germanium diffusion via the Si⁰–Si²⁺–O pathway at the -0.1% strained SiO$_2$/Si(110) interface (model D, entry 25, d(Si–Si) = 2.35 Å, ∠Si–O–Si = 134°) was studied in PET-MAD (a learned potential), where its formation energy relative to the atom in crystalline Si equals 2.28 eV.
Si hopping along O-Si⁴⁺-O at a thick Si(001)/SiO2 interface, model A (around 18: Si-O-Si 136° and 129°) at +0.7% strain was studied in HSE06, where its formation energy relative to the atom in crystalline Si equals 4.11 eV, its energy change in the hop equals 0.820 eV and its migration barrier equals 1.14 eV.
Within HSE06, the phosphorus jump along the Si⁰-Si¹⁺-O linkage (entry 29, Si-Si = 2.36 Å, Si-O-Si = 144°) at the Si(001)-SiO$_2$ boundary with interface roughness is found to have a formation energy relative to the atom in crystalline Si of 1.98 eV, an energy change in the hop of 0.630 eV and a migration barrier of 1.22 eV.
Within HSE06, F diffusion along the Si⁰–Si³⁺–O pathway at a thick Si(001)/SiO$_2$ interface (model H, entry 22, Si–Si distance 2.42 Å, Si–O–Si angle 142°) is found to have a formation energy relative to the atom in crystalline Si of -1.73 eV, an energy change in the hop of -0.06 eV and a migration barrier of 2.63 eV.